Simulation summary

* Ti3V2CrN6 (titanium vanadium chromium nitride) in C2/m, monoclinic: DFT-r2SCAN theoretical density 5.722 g/cm3, avg. NN distance rNN 2.076 Å, a-axis length 5.122 Å, lattice constant b 9.055 Å, lattice constant c 5.069 Å, β angle of the conventional unit cell 109.6 °
* intermetallic Cu2Ga3 in P-3m1, trigonal: DFT-r2SCAN theoretical density 7.474 g/cm3, avg. NN distance rNN 2.465 Å, a-axis length 4.156 Å, lattice constant c 4.994 Å, average distance from the Ga site to its first coordination shell 2.695 Å
* ordered GaAs0.8P0.2 in Imm2, orthorhombic: DFT-r2SCAN theoretical density 5.077 g/cm3, avg. NN distance rNN 2.417 Å, a-axis length 3.979 Å, lattice constant b 19.88 Å, lattice constant c 5.618 Å, average distance from the P site to its 4 nearest neighbors 2.382 Å
* intermetallic NbMoW10 in P-1, triclinic: DFT-r2SCAN theoretical density 17.50 g/cm3, avg. NN distance rNN 2.738 Å, a-axis length 5.265 Å, lattice constant b 6.361 Å, lattice constant c 6.914 Å, average distance from the Mo site to its 8 nearest neighbors 2.753 Å
* ordered Ge0.2Si0.8C in I-4, tetragonal: DFT-r2SCAN theoretical density 3.828 g/cm3, avg. NN distance rNN 1.893 Å, a-axis length 6.952 Å, lattice constant c 4.399 Å, average distance from the Ge site to its 4 nearest neighbors 1.974 Å
* LuSi2 in I41/amd: DFT-PBEsol theoretical density 7.158 g/cm3, avg. NN distance rNN 2.527 Å, a-axis length 3.787 Å, lattice constant c 14.96 Å, average distance from the Lu site to its 12 nearest neighbors 3.012 Å [observed: LuSi2 (phase not stated): density 7.8 g/cm³ (X-ray)]
* Li3NbSeTe3 in R3m: DFT-r2SCAN theoretical density 4.281 g/cm3, avg. NN distance rNN 2.609 Å, a-axis length 11.50 Å, lattice constant c 5.846 Å, average distance from the Li site to its 5 nearest neighbors 3.140 Å
* Sc3In3Sn2GeAl3 in P-1, triclinic: DFT-r2SCAN theoretical density 5.834 g/cm3, avg. NN distance rNN 2.924 Å, a-axis length 5.943 Å, lattice constant b 6.288 Å, lattice constant c 7.540 Å, average bond length from Sn to its 12 closest atoms 3.102 Å